Calculated properties

compound, space group, case, method, remark, result
bare Re(0001) substrate, -, "ordered monolayer of the thiol C6H6S (R-SH → RS* + ½ H2, R = phenyl), surface density 3.81 molecules per nm², 2 in each cell", rev-vdW-DF2, "this kind of calculation missed its lab check; such changes were mostly too negative; a ring has leant over, and binds through its carbons", work-function modification Δϕ due to the coating -1.66 eV
β-Si₃N₄(0001) surface terminated with 6.0 F and 6.0 NH per nm², -, "etch step (*N)2SiF2 + Cl(g) → (*N)SiClF2 + *N• (Cl• breaking the Si-N back bond, from the Si side; once the site has reacted with 1 HF; the site also has a dative bond to *NH2), surface unit cell of 1.50 nm²", HSE06-D3(BJ)//r2SCAN+rVV10, this method missed its lab check on barriers; any barrier to the etchant's arrival is left out; other bonds change too; semilocal DFT tends to lower or remove radicals' barriers; the saddle covers only a later part of the step; the saddle covers only part of the step; the saddle may be that of another motion, reverse reaction barrier 0.56 eV
aminated m-HfO₂(001) carrying 3.8 μ2-NH₂ and 3.8 μ2-OH per nm², -, "band of the twist of NH2 bonded to two Hf (mixed with the wag of NH2 bonded to two Hf; one mode per cell) at the reacting site after the step N-H* + HfCl4 → N-HfCl3* + HCl, 1.1 nm² supercell", r2SCAN+rVV10, the product may have lower forms, proportion of the band due to the named motion 71 %
"GaN(10-10), with one F on each top Ga and one H on each top N, after adsorbing 4.1 HF per nm²", -, 0.99 nm² cell, r2SCAN+rVV10, "a rebuilt layer, which a real surface needn't reach", "mean net atomic charge (Bader) before modification, surface Ga that gains 1 added F neighbors 1.80 e; final-state mean Bader charge of surface gallium bonded to 1 added F 1.88 e; dbb(Ga–N), mean over intact back bonds, before modification, surface Ga bonded to 1 added F 1.939 Å; final mean length of surviving Ga–N back bonds at surface Ga coordinated by 1 added F 1.984 Å"
"(In, Gd)-codoped w-AlN with In on 16.7% and Gd on 16.7% of cation sites", -, "stress-free, single Al₃₂In₈Gd₈N₄₈ special quasirandom structure, collective polarization reversal through the hexagonal-BN-like intermediate", HSE06 on r2SCAN+rVV10 geometries, 4f levels left out, computed electronic band gap (at the transition state) 2.63 eV
S on P's site in free-standing monolayer phosphorene, -, -, r2SCAN+rVV10, such values missed their lab check, E_CBM - E(0/-1) -0.11 eV
Al₇ScN₈, Cm, "substitutional lead on the aluminum site (Pb_Al), alloy with ordered site occupancy, 2a crystallographic site with 4 adjacent nitrogen atoms, 1.91 Å away on average", r2SCAN, -, lead Bader net charge at a total defect charge of +1 1.57 e; lead Bader net charge at a total defect charge of 0 1.17 e; lead Bader net charge at a total defect charge of -1 0.93 e; lead Bader net charge at a total defect charge of -2 0.48 e
amorphous HfO₂ film on amorphous SiO₂, -, Si atom (bonded to 4 O at 1.61 to 1.67 Å; 3.8 Å from the defect's centre; 0.8 Å into the amorphous SiO2 from the interface) at interstitial O (charge +2; 1.8 Å into the amorphous HfO2 from the interface) in a stack, HSE06, one small model of the interface; includes a wider rearrangement of the stack; atoms move off their sites, IAO partial charge on Si in the ground state 1.82 e
"boron and lanthanum co-doped zinc blende AlN, 4.17 at.% B and 4.17 at.% La on the cation sublattice", -, "zero pressure, one Al₄₄B₂La₂N₄₈ SQS", r2SCAN+rVV10, not checked against measurements, ΔE vs. wurtzite (B4) 51.7 meV per formula unit
the gas-phase ligand exchange Al(CH3)2Cl + TiCl4 → Al(CH3)Cl2 + Ti(CH3)Cl3, -, -, CCSD(T)//ωB97X-D3(BJ), not checked against measurements, heat of reaction ΔH at 298 K -1.7 kJ mol⁻¹
reaction SiH2Cl2* → SiHCl2* + H* on Si-terminated CoSi2(111) precovered with 2.7 Me-amd per nm², -, "1.49 nm² cell, Me-amd: N,N'-dimethylacetamidinate", harmonic transition-state theory on RPBE//rev-vdW-DF2, the layer has a lower arrangement that the search missed; any barrier to entering the layer is left out, "log10 of the reactive sticking coefficient at 300 °C, neglecting site blocking by the layer -10.8"
amorphous indium gallium oxide with an atomic In:Ga ratio of 1:5, -, "Ga atom (bonded to 5 O; 3.71 Å from the defect) at an O vacancy holding two H (charge 0; as two H on metals; the missing O was bonded to 1 In and 2 Ga; nearest metals Ga at 2.0 Å, In at 2.0 Å, Ga at 2.4 Å, Ga at 3.0 Å and Ga at 3.2 Å)", HSE06 on r2SCAN geometries, such values missed their lab check; a learned potential made the glass, C_Q(⁷¹Ga) -23.5 MHz